Relaxed structures from a DFT study of Ti substituting for W at the coincidence interface of tetragonal WSi2(110) with N-terminated TiN(111)

They can include metastable forms and reference structures, such as a clean host or a free molecule. Learned potentials proposed many of the starting structures, and made any amorphous part.

A slab (N36Si52Ti28W25), relaxed in r2SCAN with the first 30 atoms held:
141
Lattice="9.0291 0 0 4.4596 7.8509 0 0 0 35.81" pbc="T T F"
Ti 9.008 3.496 12.332
Ti 1.488 0.871 12.423
Ti 7.527 0.857 12.367
Ti 6.018 3.502 12.382
Ti 4.458 6.132 12.35
Ti 7.488 6.1 12.364
Ti 10.525 6.139 12.375
Ti 4.536 0.872 12.461
Ti 3.003 3.52 12.505
N 0.054 0.028 13.44
N 6.02 0.035 13.446
N 10.409 2.684 13.41
N 3.004 5.223 13.431
N 7.472 7.735 13.411
N 4.603 2.68 13.467
N 8.992 5.24 13.517
N 7.53 2.649 13.585
N 6.009 5.255 13.58
Si 9.947 2.996 15.145
W 7.517 4.397 15.073
Si 7.518 1.8 15.235
Si 5.136 3.008 15.206
Si 5.261 5.669 15.233
Si 9.708 5.662 15.187
Si 7.502 7.181 15.15
W 0.703 0.423 15.442
W 5.338 0.416 15.47
W 2.986 4.462 15.484
Si 2.984 1.752 15.637
Si 12.005 7.001 15.594
N 0.004 0.006 6.504
N 3.014 0.007 6.503
N 6.023 0.007 6.506
N 1.492 2.623 6.503
N 4.501 2.624 6.509
N 7.509 2.622 6.502
N 2.978 5.239 6.507
N 5.985 5.24 6.501
N 8.997 5.241 6.5
Ti 6.003 1.746 7.249
Ti 9.016 1.747 7.241
Ti 4.481 4.364 7.25
Ti 7.491 4.364 7.228
Ti 10.502 4.364 7.243
Ti 5.968 6.983 7.241
Ti 8.979 6.983 7.241
Ti 11.988 6.981 7.25
Ti 2.996 1.747 7.251
N 1.523 0.889 8.785
N 4.514 0.888 8.792
N 7.529 0.887 8.778
N 2.999 3.492 8.793
N 6.004 3.5 8.792
N 9.022 3.5 8.787
N 4.487 6.113 8.779
N 7.495 6.121 8.787
N 10.5 6.115 8.782
Ti 0.012 0.014 9.907
Ti 3.028 0.015 9.899
Ti 6.038 0.016 9.918
Ti 1.509 2.629 9.9
Ti 4.508 2.627 9.926
Ti 7.519 2.622 9.881
Ti 2.988 5.245 9.919
Ti 5.99 5.25 9.88
Ti 9.018 5.254 9.875
N 6.025 1.76 11.137
N 9.026 1.759 11.118
N 4.503 4.373 11.138
N 7.501 4.371 11.124
N 10.514 4.376 11.126
N 5.984 6.986 11.118
N 8.995 6.986 11.127
N 3.016 1.759 11.155
N 12.002 6.991 11.154
Si 8.593 5.018 17.495
Si 6.386 1.121 17.64
W 8.63 2.421 17.616
Si 6.396 3.739 17.563
Si 10.871 3.748 17.636
Si 4.115 5.025 17.645
W 6.354 6.332 17.617
Si 8.615 7.626 17.632
Si 1.86 1.099 17.708
W 4.141 2.426 17.689
W 10.855 6.337 17.699
Si 13.129 7.658 17.68
W 0.749 0.453 19.92
W 5.263 0.46 19.919
Si 3.015 1.772 19.917
Si 7.528 1.776 19.886
Si 5.253 3.074 19.92
Si 9.747 3.071 19.896
W 2.984 4.374 19.917
W 7.498 4.38 19.894
Si 5.247 5.693 19.887
Si 9.743 5.687 19.912
Si 7.471 6.983 19.892
Si 11.973 6.985 19.914
Si 1.87 1.106 22.179
Si 6.388 1.106 22.173
W 4.127 2.426 22.18
W 8.635 2.422 22.176
Si 6.387 3.735 22.164
Si 10.892 3.729 22.176
Si 4.096 5.03 22.18
Si 8.612 5.03 22.187
W 6.356 6.338 22.165
W 10.87 6.336 22.182
Si 8.613 7.656 22.173
Si 13.117 7.652 22.183
W 0.748 0.454 24.414
W 5.268 0.453 24.415
Si 2.998 1.755 24.444
Si 5.243 5.695 24.437
Si 7.486 7.01 24.426
Si 7.516 1.759 24.469
Si 5.246 3.065 24.458
Si 9.756 3.066 24.456
W 2.975 4.379 24.459
W 7.51 4.383 24.458
Si 9.764 5.696 24.493
Si 11.981 7.006 24.487
W 6.331 6.362 26.611
Si 1.832 1.053 26.719
W 4.145 2.38 26.66
W 8.631 2.424 26.665
Si 6.378 3.691 26.749
Si 4.097 5.101 26.652
Si 8.571 5.16 26.687
Si 8.622 7.701 26.734
Si 6.382 1.057 26.772
Si 10.925 3.559 26.757
W 10.874 6.36 26.784
Si 13.145 7.717 26.796
W 3.27 4.181 28.738
Si 5.579 5.247 28.674
Ti 9.668 4.418 28.773
Si 7.549 3.039 28.883
Si 5.268 2.713 28.973
Si 11.394 6.349 29.24

A slab (N36Si52Ti28W25), relaxed in r2SCAN with the first 30 atoms held:
141
Lattice="9.0291 0 0 4.4596 7.8509 0 0 0 35.81" pbc="T T F"
Ti 9.008 3.496 12.332
Ti 1.488 0.871 12.423
Ti 7.527 0.857 12.367
Ti 6.018 3.502 12.382
Ti 4.458 6.132 12.35
Ti 7.488 6.1 12.364
Ti 10.525 6.139 12.375
Ti 4.536 0.872 12.461
Ti 3.003 3.52 12.505
N 0.054 0.028 13.44
N 6.02 0.035 13.446
N 10.409 2.684 13.41
N 3.004 5.223 13.431
N 7.472 7.735 13.411
N 4.603 2.68 13.467
N 8.992 5.24 13.517
N 7.53 2.649 13.585
N 6.009 5.255 13.58
Si 9.947 2.996 15.145
W 7.517 4.397 15.073
Si 7.518 1.8 15.235
Si 5.136 3.008 15.206
Si 5.261 5.669 15.233
Si 9.708 5.662 15.187
Si 7.502 7.181 15.15
W 0.703 0.423 15.442
W 5.338 0.416 15.47
W 2.986 4.462 15.484
Si 2.984 1.752 15.637
Si 12.005 7.001 15.594
N 3.013 0.008 6.503
N 6.022 0.008 6.507
N 9.032 0.007 6.504
N 1.491 2.624 6.503
N 4.5 2.624 6.509
N 7.508 2.623 6.502
N 2.977 5.24 6.507
N 5.984 5.24 6.502
N 8.996 5.241 6.5
Ti 6.002 1.747 7.249
Ti 9.015 1.748 7.241
Ti 4.479 4.365 7.25
Ti 7.49 4.365 7.228
Ti 10.501 4.365 7.243
Ti 5.967 6.984 7.241
Ti 8.978 6.984 7.242
Ti 11.987 6.981 7.25
Ti 2.995 1.748 7.251
N 1.522 0.889 8.785
N 4.513 0.888 8.792
N 7.528 0.887 8.778
N 2.998 3.493 8.793
N 6.003 3.5 8.792
N 9.021 3.501 8.787
N 4.486 6.114 8.779
N 7.494 6.121 8.787
N 10.499 6.115 8.782
Ti 0.011 0.015 9.907
Ti 3.027 0.015 9.899
Ti 6.037 0.016 9.918
Ti 1.509 2.63 9.9
Ti 4.508 2.628 9.926
Ti 7.519 2.622 9.881
Ti 2.988 5.245 9.92
Ti 5.989 5.25 9.88
Ti 9.017 5.255 9.875
N 6.024 1.76 11.137
N 9.026 1.759 11.118
N 4.502 4.373 11.138
N 7.5 4.371 11.124
N 10.514 4.376 11.126
N 5.984 6.986 11.118
N 8.995 6.986 11.127
N 3.016 1.759 11.156
N 12.002 6.991 11.154
Si 8.594 5.018 17.496
Si 6.387 1.121 17.64
W 8.631 2.421 17.616
Si 6.396 3.739 17.562
Si 10.871 3.748 17.636
Si 4.116 5.025 17.645
W 6.354 6.332 17.616
Si 8.614 7.625 17.631
Si 1.861 1.099 17.708
W 4.141 2.426 17.689
W 10.855 6.336 17.699
Si 13.128 7.657 17.679
W 0.749 0.453 19.919
W 5.263 0.459 19.918
Si 3.015 1.77 19.916
Si 7.529 1.776 19.886
Si 5.253 3.074 19.919
Si 9.748 3.071 19.897
W 2.984 4.373 19.918
W 7.499 4.38 19.891
Si 5.246 5.692 19.887
Si 9.743 5.686 19.91
Si 7.471 6.982 19.893
Si 11.973 6.984 19.915
Si 1.87 1.105 22.176
Si 6.388 1.103 22.172
W 4.127 2.424 22.176
W 8.637 2.42 22.173
Si 6.388 3.735 22.165
Si 10.893 3.729 22.184
Si 4.096 5.029 22.18
Si 8.614 5.029 22.182
W 6.356 6.338 22.165
W 10.87 6.334 22.179
Si 8.614 7.654 22.174
Si 13.118 7.65 22.185
W 5.274 0.447 24.413
W 0.746 0.454 24.411
Si 3 1.751 24.44
Si 5.242 3.061 24.443
W 7.511 4.378 24.444
Si 5.234 5.687 24.447
Si 7.483 7.004 24.426
Si 7.518 1.755 24.466
Si 9.756 3.066 24.466
W 2.975 4.381 24.466
Si 9.766 5.691 24.497
Si 11.987 7.002 24.481
W 4.173 2.386 26.639
W 6.324 6.368 26.593
Si 1.854 1.039 26.72
W 8.655 2.412 26.67
Si 6.395 3.643 26.673
Si 4.09 5.091 26.722
Si 8.548 5.213 26.683
Si 8.606 7.715 26.722
Si 6.392 1.043 26.793
Si 10.963 3.522 26.766
W 10.858 6.355 26.777
Si 13.15 7.709 26.78
W 9.613 4.35 28.623
Si 5.775 5.046 28.623
Si 7.511 3.029 28.874
Ti 3.199 4.126 28.891
Si 5.227 2.602 29.016
Si 10.946 6.276 29.286

A slab (N36Si52Ti28W25), relaxed in r2SCAN with the first 30 atoms held:
141
Lattice="9.0291 0 0 4.4596 7.8509 0 0 0 35.81" pbc="T T F"
Ti 9.008 3.496 12.332
Ti 1.488 0.871 12.423
Ti 7.527 0.857 12.367
Ti 6.018 3.502 12.382
Ti 4.458 6.132 12.35
Ti 7.488 6.1 12.364
Ti 10.525 6.139 12.375
Ti 4.536 0.872 12.461
Ti 3.003 3.52 12.505
N 0.054 0.028 13.44
N 6.02 0.035 13.446
N 10.409 2.684 13.41
N 3.004 5.223 13.431
N 7.472 7.735 13.411
N 4.603 2.68 13.467
N 8.992 5.24 13.517
N 7.53 2.649 13.585
N 6.009 5.255 13.58
Si 9.947 2.996 15.145
W 7.517 4.397 15.073
Si 7.518 1.8 15.235
Si 5.136 3.008 15.206
Si 5.261 5.669 15.233
Si 9.708 5.662 15.187
Si 7.502 7.181 15.15
W 0.703 0.423 15.442
W 5.338 0.416 15.47
W 2.986 4.462 15.484
Si 2.984 1.752 15.637
Si 12.005 7.001 15.594
Ti 9.021 3.494 5.455
N 7.641 2.696 6.389
N 10.404 2.701 6.385
N 9.011 5.093 6.387
N 3.033 0.015 6.469
N 6.018 0.016 6.473
N 9.042 0.028 6.522
N 4.508 2.611 6.474
N 6.008 5.233 6.518
N 11.998 5.23 6.526
Ti 3.021 1.738 7.263
Ti 5.996 1.74 7.283
Ti 4.486 4.359 7.28
Ti 5.977 6.987 7.277
Ti 8.983 7.004 7.274
Ti 11.987 6.987 7.271
Ti 9.027 1.626 7.513
Ti 7.391 4.433 7.49
Ti 10.616 4.431 7.524
N 1.532 0.894 8.723
N 4.519 0.883 8.689
N 7.517 0.888 8.72
N 3 3.481 8.732
N 6.007 3.484 8.728
N 7.509 6.124 8.72
N 10.495 6.123 8.723
N 9.03 3.497 8.822
N 4.488 6.114 8.764
Ti 3.006 0.001 9.892
Ti 4.506 2.649 9.914
Ti 5.99 5.25 9.93
Ti 4.467 7.848 9.941
Ti 10.523 7.848 9.9
Ti 1.498 2.633 9.969
Ti 7.533 2.64 9.954
Ti 9.001 5.231 9.952
Ti 3.004 5.259 9.954
N 9.03 1.747 11.134
N 3.022 1.755 11.147
N 6.013 1.755 11.132
N 4.5 4.36 11.15
N 7.492 4.377 11.143
N 10.527 4.377 11.143
N 5.992 6.991 11.129
N 8.992 6.999 11.122
N 11.995 6.994 11.169
Si 8.593 5.018 17.498
Si 6.387 1.121 17.64
W 8.631 2.421 17.613
Si 6.395 3.738 17.563
Si 10.87 3.746 17.636
Si 4.116 5.024 17.645
W 6.354 6.333 17.616
Si 8.614 7.625 17.631
Si 1.862 1.099 17.708
W 4.141 2.424 17.691
W 10.855 6.336 17.698
Si 13.129 7.658 17.68
W 0.75 0.453 19.918
W 5.264 0.458 19.918
Si 3.015 1.77 19.922
Si 7.528 1.774 19.889
Si 5.252 3.073 19.921
Si 9.746 3.069 19.897
W 2.983 4.373 19.916
W 7.497 4.378 19.889
Si 5.246 5.691 19.89
Si 9.743 5.685 19.91
Si 7.47 6.982 19.89
Si 11.974 6.984 19.913
Si 1.871 1.104 22.191
Si 6.388 1.105 22.177
W 4.127 2.422 22.179
W 8.637 2.415 22.169
Si 6.384 3.728 22.17
Si 10.891 3.727 22.173
Si 4.095 5.027 22.186
Si 8.611 5.027 22.182
W 6.354 6.341 22.156
W 10.87 6.338 22.176
Si 8.609 7.654 22.169
Si 13.117 7.653 22.183
W 0.76 0.453 24.42
W 5.263 0.451 24.411
W 2.974 4.375 24.445
W 7.499 4.386 24.419
Si 5.248 5.698 24.43
Si 7.493 7.004 24.424
Si 3.004 1.771 24.466
Si 7.514 1.761 24.48
Si 5.25 3.068 24.496
Si 9.758 3.067 24.459
Si 9.752 5.685 24.465
Si 11.99 6.997 24.497
Si 4.137 5.052 26.627
W 6.364 6.348 26.61
Si 6.279 1.042 26.725
Si 1.861 1.119 26.702
W 4.123 2.433 26.702
W 8.61 2.399 26.654
Si 8.623 5.014 26.702
W 10.881 6.331 26.702
Si 8.597 7.646 26.726
Si 10.844 3.699 26.89
Si 6.463 3.768 26.864
Si 13.199 7.707 26.872
Si 7.418 1.71 28.747
Si 5.268 5.723 28.726
W 3.206 4.511 28.781
Si 5.235 3.023 28.915
Si 11.946 7.011 28.916
